Computed values

Task: estimate the hybrid DFT (HSE06) result for a neutral Fe-on-Pt antisite defect in Ni7Pt2FeMn2 (space group Cmmm) (24-atom supercell, referenced to the pure elements) (remark: doubtful: it includes the strain energy of another functional's geometry).
Answer: formation energy 0.87 eV

Q: What does GAM give for a neutral Sc-on-Cu antisite defect in Cu4ScP2 (space group P42/mnm) (28-atom supercell, referenced to the pure elements) (remark: doubtful: it includes the strain energy of another functional's geometry)?
A: The formation energy is 0.39 eV.

Q: What does r2SCAN+D3(BJ) give for a neutral I self-interstitial in ordered AuBr0.5I0.5 (space group Cmme) (32-atom supercell, referenced to the pure elements)?
A: The formation energy is 1.25 eV.

Task: estimate the MACE-MPA-0+D3(BJ) (machine-learned potential) result for a neutral P vacancy (site 6 of 8) in In2Ga5AlP8 (space group P3m1) (48-atom cell, from the pure elements).
Answer: formation energy 2.27 eV

Q: What does r2SCAN+D3(BJ) give for a neutral Te vacancy (site 1 of 6) in WMo3S2Te6 (space group Pm) (24-atom cell, from the pure elements)?
A: The formation energy is 2.79 eV.

Task: estimate the MS1 result for a neutral S vacancy (site 1 of 7) in ZrHf3S7Se (space group Pm) (24-atom supercell, referenced to the pure elements) (remark: doubtful: it includes the strain energy of another functional's geometry).
Answer: formation energy 4.07 eV

Q: What does optB88-vdW give for a neutral Si vacancy (site 2 of 3) in Si6CGe5 (space group P1) (36-atom supercell, referenced to the pure elements) (remark: doubtful: it includes the strain energy of another functional's geometry)?
A: The formation energy is 2.12 eV.

Task: estimate the PET-OMat-S (machine-learned potential) result for a neutral Ge-on-Se antisite defect (site 3 of 5) in SnGe5SSe5 (space group Pm) (24-atom supercell, referenced to the pure elements).
Answer: formation energy 1.58 eV

Task: estimate the DFT (r2SCAN) result for a neutral Al vacancy (site 2 of 2) in VCu5Al2 (space group Pmmm) (32-atom cell, from the pure elements).
Answer: formation energy 2.46 eV

Q: What does rMS-RPBEl give for a neutral W vacancy (site 1 of 2) in Cr2W3N5 (space group P-6m2) (40-atom supercell, referenced to the pure elements) (remark: doubtful: it includes the strain energy of another functional's geometry)?
A: The formation energy is -1.45 eV.

Q: What does DFT (PBEsol) give for a neutral Ni-on-Ir antisite in CuNiIrS4 (space group Imma) (28-atom cell, from the pure elements)?
A: The formation energy is 0.20 eV.

Task: estimate the DFT (PBEsol) result for a neutral Zr interstitial in Zr4As3 (space group I-43d) (28-atom cell, Zr-rich).
Answer: formation energy 4.85 eV

Q: What does hybrid DFT (HSE06) give for a neutral N vacancy (next to 2 Al, 3 In and 1 Sc) in Sc4In3AlN8 (space group Pm) (32-atom cell, from the pure elements) (remark: doubtful: it includes the strain energy of another functional's geometry)?
A: The formation energy is 2.47 eV.

Q: What does DFT (r2SCAN) give for a neutral O vacancy in SrSbAsO6 (space group P312) (27-atom supercell, referenced to the pure elements)?
A: The formation energy is 3.58 eV.

Q: What does hybrid DFT (HSE06) give for a neutral Al vacancy in AlIn2Sc3 (space group P4/mmm) (24-atom supercell, referenced to the pure elements) (remark: doubtful: it includes the strain energy of another functional's geometry)?
A: The formation energy is 2.22 eV.

Q: What does DFT (r2SCAN) give for a neutral O vacancy (4-fold site) in ReSc6O12 (space group R-3) (38-atom supercell, referenced to the pure elements)?
A: The formation energy is 4.19 eV.

Q: What does DFT (PBEsol) give for a neutral Co vacancy (next to 6 Co) in CuCo7Ta3Ti (space group P3m1) (36-atom supercell, referenced to the pure elements)?
A: The formation energy is 2.14 eV.

Task: estimate the DFT (PBEsol) result for a neutral Sn vacancy in Ni3InSnSe2 (space group R-3m) (28-atom cell, from the pure elements).
Answer: formation energy 1.61 eV

Task: estimate the MACE-MPA-0+D3(BJ) (machine-learned potential) result for a neutral Ga vacancy in InGa2AlSb4 (space group P-4m2) (32-atom cell, from the pure elements).
Answer: formation energy 1.35 eV

Task: estimate the DFT (r2SCAN) result for a neutral interstitial N atom in Sc6Mg2C (space group Fm-3m) (36-atom supercell, referenced to the pure elements).
Answer: formation energy -4.47 eV

Task: estimate the DFT (LDA) result for a neutral K vacancy in ZnLiKTe2 (space group I-4m2) (25-atom supercell, referenced to the pure elements) (remark: doubtful: it includes the strain energy of another functional's geometry).
Answer: formation energy 3.12 eV

Task: estimate the PET-OMat-S+D3(BJ) (machine-learned potential) result for a neutral S vacancy (site 2 of 4) in Zn2SSe (space group Pm) (32-atom cell, from the pure elements).
Answer: formation energy 3.76 eV

Task: estimate the hybrid DFT (HSE06) result for a neutral Y vacancy (site 3 of 3) in Y5CS5 (space group P-1) (33-atom cell, from the pure elements) (remark: doubtful: it includes the strain energy of another functional's geometry).
Answer: formation energy 3.99 eV

Q: What does DFT (PBEsol) give for a neutral Se vacancy (site 1 of 5) in ordered CdS0.375Se0.625 (space group P3m1) (48-atom supercell, referenced to the pure elements)?
A: The formation energy is 2.69 eV.